Simulation summary

Co2FeAl (space group Fm-3m), -1% biaxial strain in the (001) plane / PBEsol+DMFT / largest screened d-shell local moment in the paramagnetic phase 2.531 μ_B / max. instantaneous d moment 2.752 μ_B
GaCl (space group Cmcm), +0.8% uniaxial strain along [001] / r²SCAN+D3(BJ) (remark: doubtful: it relaxed to a cell whose proportions differ from the given one's by over 8%) / calculated E_g (direct) 1.019 eV
CdLiKO2 (space group No. 156) / TM / hole effective mass (harmonic mean over directions) 0.969 m_e
Al5N2P2As (space group No. 44) / MACE-MPA-0 (machine-learned potential) (remark: doubtful: it relaxed to a cell whose proportions differ from the given one's by over 8%) / Hill shear modulus 39.58 GPa / VRH Young's modulus 105.6 GPa / isotropic Poisson ratio (VRH) 0.334 / empirical-model Hv 5.977 GPa / longitudinal wave velocity of the polycrystalline aggregate 7.233 km/s / transverse wave speed c_T in a polycrystalline solid 3.609 km/s
K2CaMgAs2 (space group P-4m2) / HISS (remark: without LO-TO splitting) / highest optical phonon frequency at Γ 260 1/cm
half-Heusler PtScSb, -3% biaxial strain in the (110) plane, other dimensions held / TPSSh / calculated energy band gap 0.88 eV
PbBaI (space group No. 166), +1% uniaxial strain along [11-20] / r²SCAN+D3(BJ) / c-axis length 36.91 Å / density 5.939 g/cc / mean distance to the closest neighbouring atom 3.316 Å / shortest Ba nearest-neighbour distance 3.419 Å / distance from barium to the furthest atom in its first coordination sphere 3.540 Å / mean ε_trans -0.383 %
Ga2S5 (space group No. 87) / HSE / calculated E_g (direct) 2.851 eV